Simulation summary

According to PET-OMat-S (machine-learned potential), ordered Sc<sub>0.5</sub>In<sub>0.5</sub>N in P-42<sub>1</sub>m ((2+2) SL) has a volume of 16.0 A^3/atom.